Computed values

rhombohedral YThAs2 (R-3m, No. 166) was studied in r²SCAN, where its calculated density equals 7.54 g/cm³, its decomposition energy ΔEd (compound minus competing phases) equals 6 meV atom⁻¹, its atomization energy per atom equals 5.66 eV atom⁻¹ and its electronic density of states at the Fermi level N(EF) equals 0.37 per eV per atom.

RbPd2As2 (C2/m) was studied in GGA-PBEsol, where its phonon-limited electrical resistivity at 300 K in the lowest-resistivity direction equals 26.45 μΩ·cm, its electrical resistivity anisotropy ratio (max/min) equals 26.12, its Ziman resistivity ρe-ph at T = 77 K equals 8.56 μΩ·cm, its phonon-limited temperature coefficient of resistivity α (300 K) equals 0.351 % per K, its Drude relaxation time at 300 K equals 10.4 fs and its ħω_p (PBEsol) equals 3.24 eV.